Calculated properties

| Formula | Space group | Case | Functional | Workfunction [eV] |
|---|---|---|---|---|
| Ru2ZrGa | P4/mmm | (111) surface | r2SCAN | 4.5 |
| (010)-oriented Ti₂GaN surface | Cmcm | - | r2SCAN | 4.8 |